Simulation summary

HSE12 run on In2SeS(110) surface (space group No. 31), 7.6 Å thin film finished: E_vac − E_CBM = 4.51 eV
DFT-HSE06 run on HfGeSe (space group P4/nmm), (100) surface, 7.4 Å film finished: E_vac − E_CBM = 4.42 eV
HISS run on Pb3S2Te(010) surface (space group No. 15), 13.0 Å thin film finished: E_vac − E_CBM = 3.61 eV
DFT-r2SCAN run on CdGaSbTe (space group R3m), (11-20) surface, 8.8 Å film finished: E_vac − E_CBM = 3.80 eV
rev-vdW-DF2 run on In2TeSe (space group No. 186), nanosheet, 1L (remark: doubtful) finished: E_vac − E_CBM = 4.78 eV
N12 run on RbCsHOCl(010) surface (space group No. 8), 6.5 Å thin film finished: E_vac − E_CBM = 1.86 eV
DFT-PBEsol run on Hg2CdSe3(010) surface (space group No. 9), 13.0 Å thin film finished: E_vac − E_CBM = 4.89 eV
DFT (LDA) run on CdGa2GeO6 (space group C2/c), (001) surface, 10.5 Å film finished: E_vac − E_CBM = 5.78 eV
MS1 run on CuAsO2 (space group No. 2), nanosheet, 3 monolayers finished: E_vac − E_CBM = 3.05 eV
DFT-HSE06 run on InGa4AsSb4 (space group R3m), (11-20) surface, 4.3 Å film finished: E_vac − E_CBM = 3.64 eV
r2SCAN+D4 run on scheelite-type BiLiF4(101) surface, 9.6 Å thin film finished: E_vac − E_CBM = 1.56 eV
DFT-r2SCAN run on Ba2GeNAs(010) surface (space group No. 11), 4.2 Å thin film finished: E_vac − E_CBM = 2.29 eV